Simulation summary

According to r²SCAN, Y3SnB (space group Pm-3m) has a shear modulus μ of 56.2 GPa, a Young's modulus of elasticity of 133 GPa, a Poisson coefficient of 0.18, a calculated density of 5.20 g/cm³, a modulus of hydrostatic compression of 69.1 GPa and a universal anisotropy of 0.11.

At the r²SCAN level, Ca2Y2Pt3 (space group R-3m) shows a partial DOS of Ca 3d states at EF per eV and Ca atom of 0.46, a partial DOS of Y 4d states at EF per eV and Y atom of 0.86 and a partial DOS of Pt 5d states at EF per eV and Pt atom of 0.12.